Computed values

Nb2W [I4/mmm], (001) surface, 4.9 Å film
functional: r2SCAN+SOC
vacuum work function: 3.5 eV